Crystal	Case	Method	Remark	Result
aqueous-phase Si–N bond breaking by HF in silicon nitride modeled by the Si(OH)₃-NHSiH₃ cluster	2 further explicit waters, etchant at 1 mol/L, associative path	LC-ωPBE-D3(BJ)/SMD//B3LYP-D4	this method missed its lab check; the change with temperature is unreliable; ωB97M-V's Si-N barriers are far below those from measured etch rates	log10(k_Eyring/s⁻¹) per bond at 80 °C with 1 mol/L etchant 2.6
aqueous-phase scission of the indium–oxygen bond in In(OH)₂(H₂O)-OIn(OH)₂(H₂O) (a molecular model for In₂O₃) by H₂O₂ (whose oxygen–oxygen bond stays intact)	3 further explicit waters, etchant at 1 mol/L, a path on which the metal first binds the new group	r2SCAN-D4/SMD//B3LYP-D4	this method missed its lab check; the metal has fewer neighbors than in many solids, so may react far more easily than its film; the metal may hold too few waters; ωB97M-V's barriers on metals are below measured ones; forms with a further bridge, which can be much lower, were left out	log10(k_Eyring/s⁻¹) per bond at 25 °C with 1 mol/L etchant 6.3
aqueous-phase oxidation by peroxyacetic acid of the Si-Si bond in silicon modeled as a Si(OH)₃-SiF₃ cluster	3 further explicit waters, etchant at 1 mol/L, multistep oxidation	LC-ωPBE-D3(BJ)/SMD//B3LYP-D4	this method missed its lab check; the change with temperature is unreliable	log10(k_Eyring/s⁻¹) per bond at 80 °C with 1 mol/L etchant 3.9
aqueous oxidation of the Si-Sb bond of SiH2(OH)-SbH2 (a cluster model of antimony-doped silicon) by ClO⁻	3 further explicit waters, etchant at 1 mol/L, one-step oxidation	ωB97M-V/C-PCM//B3LYP-D4	this method missed its lab check; the change with temperature is unreliable; only the oxidant's O transfer was searched, and its Cl transfer may be much faster	log10(k_Eyring/s⁻¹) per bond at 80 °C with 1 mol/L etchant 5.7
breaking of the Si-O bond in a cluster model of SiO₂, Si(OSiH₃)₃-OSiH₃, on reaction with H₂F₃⁻ in the aqueous phase	3 further explicit waters, etchant at 1 mol/L, associative path	r2SCAN-D4/SMD//B3LYP-D4	this method missed its lab check; the change with temperature is unreliable	log10(k_Eyring/s⁻¹) per bond at 80 °C with 1 mol/L etchant 3.4
rupture of the Si–O linkage of SiH(CH₃)₂–OSiH₃ by aqueous HF, as a cluster model of a silylated oxide or low-k film	3 further explicit waters, etchant at 1 mol/L, associative path	PBE0-D3(BJ)/SMD//B3LYP-D4	this method missed its lab check; the change with temperature is unreliable	log10(k_Eyring/s⁻¹) per bond at 80 °C with 1 mol/L etchant -1.3
aqueous Sn(OH)F₂-OSn(OH)₃ + H₃PO₄ reaction (Sn–O cleavage, SnO₂ cluster model)	3 further explicit waters, etchant at 1 mol/L, a path on which the metal first binds the new group	PBE0-D3(BJ)/SMD//B3LYP-D4	this method missed its lab check; the change with temperature is unreliable; rough, as its top isn't a saddle; the metal has fewer neighbors than in many solids, so may react far more easily than its film; the metal may hold too few waters; ωB97M-V's barriers on metals are below measured ones; forms with a further bridge, which can be much lower, were left out	log10(k_Eyring/s⁻¹) per bond at 80 °C with 1 mol/L etchant 6.1; log10(k_Eyring/s⁻¹) per bond at 160 °C with 1 mol/L etchant 7.4
the aqueous cleavage of the Si-H bond of Si(GeH3)3-H (a cluster model of SiGe) by HF with H3O⁺	3 further explicit waters, etchant at 1 mol/L, its parts already together, direct path with no adduct	ωB97M-V/C-PCM//B3LYP-D4	this method missed its lab check; the change with temperature is unreliable	log10 of the per-bond transition state theory rate in s⁻¹ at 80 °C with 1 M preformed etchant complex -7.6
the aqueous cleavage of the In-As bond of In(OH)2(H2O)-AsH2 (a cluster model of InAs) by OH⁻	6 further explicit waters, etchant at 1 mol/L, hydrolysis	PBE0-D3(BJ)/SMD//B3LYP-D4	this method missed its lab check; the change with temperature is unreliable; the metal has fewer neighbors than in many solids, so may react far more easily than its film; the metal may hold too few waters; ωB97M-V's barriers on metals are below measured ones	log10(k_Eyring/s⁻¹) per bond at 80 °C with 1 mol/L etchant -3.2
hydrolytic cleavage of the silicon–oxygen bond of the SiO₂ model compound Si(OSiH₃)(OH)₂-OSiH₃ by H2O in an aqueous medium	6 further explicit waters, in pure water, associative path	PBE0-D3(BJ)/SMD//B3LYP-D4	this method missed its lab check; the change with temperature is unreliable	log10 of the pseudo-first-order Eyring rate constant per bond in s⁻¹ at 80 °C in pure water 0.2; log10 of the pseudo-first-order Eyring rate constant per bond in s⁻¹ at 160 °C in pure water 0.5
aqueous-phase Si-H oxidation of SiF₃-H by H₂O₂ with HF	3 further explicit waters, etchant at 1 mol/L, its parts already together, multistep oxidation	LC-ωPBE-D3(BJ)/SMD//B3LYP-D4	this method missed its lab check; the change with temperature is unreliable	log10 of the per-bond transition state theory rate in s⁻¹ at 80 °C with 1 M preformed etchant complex -2.8
aqueous Al(OH)₂(H₂O)-NH₂ + H₃PO₄ reaction (Al–N cleavage, AlN cluster model)	3 further explicit waters, etchant at 1 mol/L, a path on which the metal first binds the new group	PBE0-D3(BJ)/SMD//B3LYP-D4	this method missed its lab check; the change with temperature is unreliable; the metal has fewer neighbors than in many solids, so may react far more easily than its film; the metal may hold too few waters; ωB97M-V's barriers on metals are below measured ones	log10(k_Eyring/s⁻¹) per bond at 80 °C with 1 mol/L etchant 7.9; log10(k_Eyring/s⁻¹) per bond at 160 °C with 1 mol/L etchant 8.2
aqueous Si(OH)₂F-GeH₃ + HF reaction (Si–Ge cleavage, SiGe cluster model)	3 further explicit waters, etchant at 1 mol/L, associative path	ωB97M-V/C-PCM//B3LYP-D4	this method missed its lab check; the change with temperature is unreliable; ωB97M-V's barriers for Ge and SiGe are far above those from measured etch rates	log10(k_Eyring/s⁻¹) per bond at 80 °C with 1 mol/L etchant 1.7
the aqueous cleavage of the Si-O bond of SiF3-OSi(OH)3 (a cluster model of SiO2) by HF2⁻	1 further explicit water, etchant at 1 mol/L, associative path	LC-ωPBE-D3(BJ)/SMD//B3LYP-D4	this method missed its lab check; the change with temperature is unreliable; with so few waters the barrier may be far off	log10(k_Eyring/s⁻¹) per bond at 80 °C with 1 mol/L etchant 7.3
bond-cleaving attack of water, assisted by H₃PO₄, on the Si–N bond of the SiON cluster model Si(OSiH₃)(NH₂)₂-NHSiH₃ in the aqueous phase	3 further explicit waters, etchant at 1 mol/L, associative path	r2SCAN-D4/SMD//B3LYP-D4	this method missed its lab check; the change with temperature is unreliable; probably overstates the barrier, as another protonated group would leave first; another of the molecules may react from a side branch more easily; ωB97M-V's Si-N barriers are far below those from measured etch rates	log10(k_Eyring/s⁻¹) per bond at 80 °C with 1 mol/L etchant 4.5; log10(k_Eyring/s⁻¹) per bond at 160 °C with 1 mol/L etchant 5.9
rupture of the Si–N linkage upon OH⁻ attack on SiF₃–N(SiH₃)₂ (a molecular model of silicon nitride) in aqueous media	no further explicit waters, etchant at 1 mol/L, associative path	LC-ωPBE-D3(BJ)/SMD//B3LYP-D4	this method missed its lab check; the change with temperature is unreliable; with so few waters the barrier may be far off; ωB97M-V's Si-N barriers are far below those from measured etch rates	log10(k_Eyring/s⁻¹) per bond at 80 °C with 1 mol/L etchant -2.9